Calculated properties

crystal & space group & case & functional & remark & result \\
\hline
ordered PbZr0.5Ti0.5O3 & I4mm & (001)-plane biaxial strain: +1.5% & DFT-PBEsol & - & E_strain 4.179 meV per atom; average in-plane stress (σxx + σyy)/2 (tensile > 0) 3.563 GPa \\
SrBiFeMnO6 & R3 & -3% uniaxial deformation along [0001] & PET-OMat-S (machine-learned potential) & - & E_strain 6.893 meV per atom; uniaxial stress σ (positive in tension) -6.135 GPa \\
TiPtNi2Si4 & Pm & uniaxial ε_[001] = +1.5%, ε⊥ = 0 & PET-OMat-S (machine-learned potential) & doubtful: it relaxed to a cell whose proportions differ from the given one's by over 8% & E_strain 2.127 meV per atom; uniaxial stress σ (positive in tension) 3.285 GPa \\
2H-tungsten diselenide & P63/mmc & (0001)-plane biaxial strain: -1.5% & PBE+D3(BJ) & - & E_strain 6.868 meV per atom; average in-plane stress (σxx + σyy)/2 (tensile > 0) -3.715 GPa \\
Al4N3F3 & C2 & ε_biax = +2% in the (001) plane, all other strains zero & DFT-PBE & doubtful & E_strain 5.310 meV per atom \\
LaScIn6 & P4/mmm & (001)-plane biaxial strain: +3.6% & SevenNet-l3i5 (machine-learned potential) & - & E_strain 9.554 meV per atom; average in-plane stress (σxx + σyy)/2 (tensile > 0) 1.571 GPa \\
Ag5SnPbO6 & P312 & -1.5% uniaxial deformation along [11-20] & MACE-MPA-0 (machine-learned potential) & - & E_strain 0.840 meV per atom; uniaxial stress σ (positive in tension) -1.198 GPa \\
BiSbSeTe2 & Cm & -1.5% biaxial strain in the (001) plane & PET-OMat-S+D3(BJ) (machine-learned potential) & - & E_strain 2.288 meV per atom; average in-plane stress (σxx + σyy)/2 (tensile > 0) -0.802 GPa \\
Mg3CTe & Pm-3m & (001)-plane biaxial strain: +2.4% & DFT-r2SCAN & - & E_strain 8.963 meV per atom; average in-plane stress (σxx + σyy)/2 (tensile > 0) 3.237 GPa \\
Fe2PtNi5 & P4/mmm & uniaxial ε_[001] = +1%, ε⊥ = 0 & PET-OMat-S (machine-learned potential) & - & E_strain 0.829 meV per atom; uniaxial stress σ (positive in tension) 2.305 GPa \\
rock-salt CsF & Fm-3m & +4.5% biaxial strain in the (001) plane, other dimensions held & rev-vdW-DF2 & - & E_strain 18.36 meV per atom; average in-plane stress (σxx + σyy)/2 (tensile > 0) 2.046 GPa \\
NiCu3 & R-3m & (0001)-plane biaxial strain: +2% & MEAM (force field) & - & E_strain 8.017 meV per atom; average in-plane stress (σxx + σyy)/2 (tensile > 0) 5.218 GPa \\
rock salt zinc oxide & Fm-3m & (001)-plane biaxial strain: +1% & DFT-PBEsol & - & E_strain 1.217 meV per atom; average in-plane stress (σxx + σyy)/2 (tensile > 0) 2.106 GPa \\
ordered Ge0.25Si0.75O2 & C2/m & (001)-plane biaxial strain: +0.5% & rigid-ion Morse (force field) & - & E_strain 0.784 meV per atom; average in-plane stress (σxx + σyy)/2 (tensile > 0) 2.923 GPa \\
ordered Hf0.5Zr0.5N & P-6m2 & +2.4% uniaxial deformation along [0001] & PET-MAD-S 1.6 (machine-learned potential) & - & E_strain 10.21 meV per atom; uniaxial stress σ (positive in tension) 11.39 GPa \\
CoIrCl6 & - & sheet, +1.5% biaxial strain in its plane & PET-OMAD-S (machine-learned potential) & - & E_strain 3.236 meV per atom; mean in-plane stress (σxx + σyy)/2 (negative in compression) 0.908 N/m \\
indium monosulfide & - & two-dimensional crystal, uniaxially strained by +2.4% along a shortest lattice vector, transverse dimensions unchanged & CHGNet 0.3.0 (machine-learned potential) & - & E_strain 1.726 meV per atom; uniaxial stress (tension positive) 0.650 N/m \\
Al6P5As & P3m1 & (0001)-plane biaxial strain: -1% & DFT (LDA) & - & E_strain 2.475 meV per atom; average in-plane stress (σxx + σyy)/2 (tensile > 0) -1.970 GPa \\
hexagonal diamond silicon & P63/mmc & uniaxial ε_[1-100] = +1%, ε⊥ = 0 & PW91 & - & E_strain 1.125 meV per atom; uniaxial stress σ (positive in tension) 1.779 GPa \\
Ruddlesden–Popper LiLaTiO4 & - & (001)-plane biaxial strain: -2.25% & DFT-PBE & - & E_strain 5.982 meV per atom; average in-plane stress (σxx + σyy)/2 (tensile > 0) -3.454 GPa \\
cubic cesium lead bromide & Pm-3m & (001)-plane biaxial strain: +0.75% & PET-MAD-S 1.6 (machine-learned potential) & - & E_strain 0.711 meV per atom; average in-plane stress (σxx + σyy)/2 (tensile > 0) 0.364 GPa \\
face-centered cubic palladium & - & ε_biax = -3% in the (110) plane, all other strains zero & GFN1-xTB (tight binding) & - & E_strain 28.65 meV per atom; average in-plane stress (σxx + σyy)/2 (tensile > 0) -10.92 GPa \\
W2MoO9 & Cmmm & (001)-plane biaxial strain: -0.75% & DFT-r2SCAN & - & E_strain 2.834 meV per atom; average in-plane stress (σxx + σyy)/2 (tensile > 0) -3.690 GPa \\
LaMnFeGe2 & I-4m2 & uniaxial ε_[110] = +4.5%, ε⊥ = 0 & MACE-MPA-0 (machine-learned potential) & - & E_strain 13.53 meV per atom; uniaxial stress σ (positive in tension) 4.909 GPa \\